First-principles data

HgS2V (Pmc21), nonmagnetic calculation
functional: HSE06+D3(BJ)
computed bandgap energy: 0.00 eV